First-principles data

Within HSE, ZrPd3Au2 in Cmmm is found to have a wavenumber of the lowest-lying optical phonon at the Brillouin zone centre (negative if imaginary) of 83.15 cm^-1.

Within r²SCAN, B3N2As in P3m1 is found to have a wavenumber of the lowest-lying optical phonon at the Brillouin zone centre (negative if imaginary) of 195.2 cm^-1.

RaZrO3 in Pm-3m was studied in GGA-PBEsol, where its wavenumber of the lowest-lying optical phonon at the Brillouin zone centre (negative if imaginary) equals 112.8 cm^-1, its ε_∞ (isotropic average) equals 5.019, its direction-averaged n(0) equals 2.240 and its optical birefringence (extraordinary minus ordinary) equals 0.000.

IrAg2In3 in P2/m was studied in HSE, where its wavenumber of the lowest-lying optical phonon at the Brillouin zone centre (negative if imaginary) equals 36.60 cm^-1.

Within PET-OMat-S (machine-learned potential), MgIr2In in P4/mmm is found to have a wavenumber of the lowest-lying optical phonon at the Brillouin zone centre (negative if imaginary) of 63.72 cm^-1.

LiAgAl2S4 in I-4 was studied in r²SCAN+D3(BJ), where its wavenumber of the lowest-lying optical phonon at the Brillouin zone centre (negative if imaginary) equals 67.52 cm^-1, its ε_∞ (isotropic average) equals 4.667, its direction-averaged n(0) equals 2.160 and its optical birefringence (extraordinary minus ordinary) equals -0.028.

NiAs-type IrSb (+3.6% [1-100] uniaxial strain) was studied in vdW-DF3-opt2, where its wavenumber of the lowest-lying optical phonon at the Brillouin zone centre (negative if imaginary) equals 15.19 cm^-1.

Cu2InAlSe3S in P1 was studied in r²SCAN, where its wavenumber of the lowest-lying optical phonon at the Brillouin zone centre (negative if imaginary) equals 61.59 cm^-1.

TaCo2P2 in P-3m1 was studied in GGA-PBEsol, where its wavenumber of the lowest-lying optical phonon at the Brillouin zone centre (negative if imaginary) equals 148.2 cm^-1.

GeSbTe3 in P21/m was studied in r²SCAN+rVV10, where its wavenumber of the lowest-lying optical phonon at the Brillouin zone centre (negative if imaginary) equals 39.13 cm^-1.

AgInSe2 in R-3m was studied in HSE, where its wavenumber of the lowest-lying optical phonon at the Brillouin zone centre (negative if imaginary) equals 34.05 cm^-1.

GaAlSe2 in P-6m2 was studied in rVV10, where its wavenumber of the lowest-lying optical phonon at the Brillouin zone centre (negative if imaginary) equals 24.72 cm^-1.

Within r²SCAN, Ba2AuP in Fm-3m (-1.5% (111) biaxial strain) is found to have a wavenumber of the lowest-lying optical phonon at the Brillouin zone centre (negative if imaginary) of 60.04 cm^-1, an ε_∞ (isotropic average) of 14.85 and a direction-averaged n(0) of 3.854.

Within r²SCAN+D4, Al2S2BrI in Pmm2 is found to have a wavenumber of the lowest-lying optical phonon at the Brillouin zone centre (negative if imaginary) of 67.22 cm^-1, an ε_∞ (isotropic average) of 4.641 and a direction-averaged n(0) of 2.154.

Within r²SCAN, LuCoPO in P4/nmm (+1.5% biaxial strain parallel to (001), zero out-of-plane strain) is found to have a wavenumber of the lowest-lying optical phonon at the Brillouin zone centre (negative if imaginary) of 55.31 cm^-1.

beta-oxalic acid (C2H2O4) (at 2 gigapascals) was studied in HSE06+D3(BJ), where its wavenumber of the lowest-lying optical phonon at the Brillouin zone centre (negative if imaginary) equals 78.74 cm^-1.

Within GGA-PBEsol, YRuZn2 in I4/mmm is found to have a wavenumber of the lowest-lying optical phonon at the Brillouin zone centre (negative if imaginary) of 109.9 cm^-1, a phonon-limited in-plane resistivity ρ_ab at room temperature of 14.32 micro-ohm cm, a phonon-limited resistivity along the c axis at room temperature of 18.20 micro-ohm cm, an electron-phonon coupling parameter of 0.291 and an electron MFP at room temperature of 9.672 nm.

Within r²SCAN, KNa2H3 in Immm is found to have a wavenumber of the lowest-lying optical phonon at the Brillouin zone centre (negative if imaginary) of 69.78 cm^-1, an ε_∞ (isotropic average) of 2.722 and a direction-averaged n(0) of 1.650.

Y2HfC3 in I4/mmm was studied in GGA-PBEsol, where its wavenumber of the lowest-lying optical phonon at the Brillouin zone centre (negative if imaginary) equals 127.3 cm^-1, its phonon-limited in-plane resistivity ρ_ab at room temperature equals 14.82 micro-ohm cm, its phonon-limited resistivity along the c axis at room temperature equals 20.58 micro-ohm cm, its electron-phonon coupling parameter equals 0.576 and its electron MFP at room temperature equals 5.696 nm.

SrRhZn in P-6m2 was studied in GGA-PBEsol, where its wavenumber of the lowest-lying optical phonon at the Brillouin zone centre (negative if imaginary) equals 108.3 cm^-1, its phonon-limited in-plane resistivity ρ_ab at room temperature equals 6.332 micro-ohm cm, its phonon-limited resistivity along the c axis at room temperature equals 26.87 micro-ohm cm, its electron-phonon coupling parameter equals 0.157 and its electron MFP at room temperature equals 20.01 nm.

TeAsCl in P63mc was studied in PET-MAD-S 1.6+D3(BJ) (machine-learned potential), where its wavenumber of the lowest-lying optical phonon at the Brillouin zone centre (negative if imaginary) equals 27.44 cm^-1.

ScRhPt2 in P4/mmm (-2% uniaxial strain along [100]) was studied in HSE, where its wavenumber of the lowest-lying optical phonon at the Brillouin zone centre (negative if imaginary) equals 120.8 cm^-1.

ZnHfO3 in R-3 was studied in r²SCAN, where its wavenumber of the lowest-lying optical phonon at the Brillouin zone centre (negative if imaginary) equals 109.9 cm^-1, its mean phonon thermal conductivity κ_ph at a temperature of 300 K equals 5.022 W/(m K), its phonon thermal conductivity perpendicular to the c-axis at room temperature equals 5.287 W/(m K), its c-axis κ_lat at room temperature equals 4.492 W/(m K) and its κ_l,avg (300 K, no isotope scattering) equals 5.040 W/(m K).

ScGa2N3 in Imm2 was studied in GGA-PBEsol, where its wavenumber of the lowest-lying optical phonon at the Brillouin zone centre (negative if imaginary) equals 162.3 cm^-1, its ε_∞ (isotropic average) equals 6.388, its mean phonon thermal conductivity κ_ph at a temperature of 300 K equals 59.33 W/(m K), its κ_l,avg (300 K, no isotope scattering) equals 62.39 W/(m K) and its direction-averaged n(0) equals 2.527.

Ni3CuN in Pm-3m was studied in SOGGA11, where its wavenumber of the lowest-lying optical phonon at the Brillouin zone centre (negative if imaginary) equals 122.9 cm^-1.

Within HSE, ZrSbSe in Immm is found to have a wavenumber of the lowest-lying optical phonon at the Brillouin zone centre (negative if imaginary) of 72.74 cm^-1.

Cs2CuPbF6 in Fm-3m was studied in GGA-PBEsol, where its wavenumber of the lowest-lying optical phonon at the Brillouin zone centre (negative if imaginary) equals 68.52 cm^-1.

Within PET-OMat-S (machine-learned potential), K3In2Br5 in I4/mmm (sheared by +3.38% between the [110] and [001] axes) is found to have a wavenumber of the lowest-lying optical phonon at the Brillouin zone centre (negative if imaginary) of 17.46 cm^-1.

Within PET-MAD-S 1.6 (machine-learned potential), Be2Cd2STe3 in Pmm2 (same cell size and shape as Be2Hg2STe3) is found to have a wavenumber of the lowest-lying optical phonon at the Brillouin zone centre (negative if imaginary) of 30.23 cm^-1.

TiCoSi in P4/nmm (at 10 gigapascals) was studied in HSE, where its wavenumber of the lowest-lying optical phonon at the Brillouin zone centre (negative if imaginary) equals 188.5 cm^-1.

Within Stillinger-Weber (force field), Hg3ZnSe4 in R3m (+1% (11-20) biaxial strain) is found to have a wavenumber of the lowest-lying optical phonon at the Brillouin zone centre (negative if imaginary) of 30.43 cm^-1.

TaNb3V4Al4 in Pmm2 (+1% (001) biaxial strain) was studied in r²SCAN, where its wavenumber of the lowest-lying optical phonon at the Brillouin zone centre (negative if imaginary) equals 93.90 cm^-1.